Simulation summary

Crystal	Symmetry	Functional	Remark	B/G	P-wave velocity VP [km s⁻¹]	Speed of sound (transverse waves) [km s⁻¹]	Debye velocity [km s⁻¹]	Debye temperature [K]	Minimum lattice thermal conductivity κ_min [W/m·K]
orthorhombic ordered LaGe0.75Si0.25	Pmm2	DFT-r2SCAN	metallic, and in good metals electrons carry most of the heat	1.60	4.47	2.61	2.90	288	0.60
CeAsO3	P21/c	r²SCAN+U	-	2.34	4.93	2.57	2.88	352	0.95
tetragonal Ba2ScHO3	I4mm	DFT-r2SCAN	-	1.86	5.16	2.89	3.21	374	0.93
tetragonal ScFe2BP	I4mm	DFT-r2SCAN	metallic, and in good metals electrons carry most of the heat	1.56	7.16	4.21	4.67	606	1.7
YRhAs	P-62m	DFT-r2SCAN	metallic, and in good metals electrons carry most of the heat	2.48	5.06	2.59	2.90	327	0.82
TlMnF4·H2O	C2/c	r²SCAN+U	-	2.51	2.90	1.48	1.65	211	0.60
α-BaB2O4	-	DFT-r2SCAN	-	2.91	4.26	2.07	2.33	286	0.80
monoclinic HfTi2NiPd3As4	Pm	DFT-r2SCAN	metallic, and in good metals electrons carry most of the heat	2.41	5.02	2.60	2.91	340	0.88
rhombohedral La2Mg7	R-3m	DFT-r2SCAN	metallic, and in good metals electrons carry most of the heat	1.77	4.67	2.65	2.94	292	0.62
hexagonal ZrAuZn	P-6m2	DFT-r2SCAN	metallic, and in good metals electrons carry most of the heat	2.49	4.27	2.19	2.45	280	0.71
orthorhombic BiIn2S4	Imma	r²SCAN+rVV10	metallic, and in good metals electrons carry most of the heat	6.25	3.75	1.36	1.55	156	0.41
Ni2FeTe3	P21/m	r²SCAN+rVV10	metallic, and in good metals electrons carry most of the heat	1.98	2.97	1.63	1.82	196	0.45
tetragonal La4CoZn3	P4/mmm	DFT-r2SCAN	metallic, and in good metals electrons carry most of the heat	1.88	3.60	2.01	2.24	226	0.49
tetragonal TaCo2B2	I4/mmm	DFT-r2SCAN	metallic, and in good metals electrons carry most of the heat	1.56	7.22	4.24	4.70	662	2.0
triclinic C9H24Cl2N2O	P-1	r²SCAN+rVV10	-	2.91	3.93	1.91	2.14	309	1.0
CrSn(BO3)2	P-1	r²SCAN+U	-	2.01	7.10	3.88	4.33	597	1.8
MnPd6Pt	Fm-3m	DFT-r2SCAN	metallic, and in good metals electrons carry most of the heat	2.88	4.71	2.29	2.57	311	0.85
monoclinic AgGa(SeO4)2	C2/m	DFT-r2SCAN	-	1.84	4.24	2.38	2.65	333	0.89
orthorhombic ScZn2	Imma	DFT-r2SCAN	metallic, and in good metals electrons carry most of the heat	1.59	5.30	3.10	3.44	398	0.96
orthorhombic AgAu2Zn8	Immm	DFT-r2SCAN	metallic, and in good metals electrons carry most of the heat	3.77	3.71	1.64	1.85	221	0.62
triclinic YPdF6	P-1	DFT-r2SCAN	-	1.17	3.08	1.95	2.14	260	0.64
Th2Cu	I4/mcm	DFT-r2SCAN	metallic, and in good metals electrons carry most of the heat	2.46	3.18	1.63	1.83	185	0.41
orthorhombic CaAuInGa	Cmc21	DFT-r2SCAN	metallic, and in good metals electrons carry most of the heat	1.77	3.84	2.18	2.42	259	0.59
SrFe(PO4)2	P-1	r²SCAN+U	-	1.85	4.95	2.77	3.09	390	1.1